At the RPBE on r²SCAN+rVV10 geometries level, one W atom on a free-standing trigonal-prismatic (1H) WSe2 monolayer missing two adjacent Se atoms from its upper face (remark: the same calculation in r2SCAN+rVV10 missed its lab check) shows a binding energy at the most stable site, relative to the free atom (positive = bound) of 4.96 eV, a transition-state energy for penetration relative to the free atom of -3.06 eV, a relative energy of the deepest site (zero: adatom on pristine sheet) of -4.38 eV and an energy relative to an adatom on the pristine sheet at the transition state for passing through of -2.48 eV.